Computed values

HSE06 gives the yttrium iron nickel telluride Y<sub>10</sub>FeNiTe<sub>8</sub> [No. 83] (remark: doubtful: the cell and its end members may not have kept one structure) an energy of mixing from Y5NiTe4 and Y5FeTe4 in the I4/m structure of 2.523 meV/atom.